{"compound": "CuCNS", "space_group": "P63mc", "system": "substitutional Cr impurity at the Cu site, 1 of 8 replaced", "method": "PBEsol", "net spin magnetization integrated over the cell [μB]": 5.002, "max. atomic spin moment m_s [μB]": 3.778}
{"compound": "Ca4S3", "space_group": "R-3m", "system": "(10-11) surface, slab thickness = 10.2 Å", "method": "HSE06", "remark": "doubtful", "WF [eV]": 3.78}
{"compound": "LuSeO3F", "space_group": "P21/m", "system": "(010) surface, slab thickness = 10.3 Å", "method": "r2SCAN+D4", "remark": "doubtful: it includes the strain energy of another functional's geometry", "surface formation energy [J m⁻²]": 0.61}
{"compound": "Hf2NbC3", "space_group": "P-3m1", "system": "(10-10) surface, slab thickness = 8.4 Å", "method": "HSE06", "computed E_g [eV]": 0.00}